PBEsol predicts that Si: the Si(001) surface with 4 Cl added and 2 Si removed, structure 3bce2b has a ΔE vs. initial structure of -0.29 eV.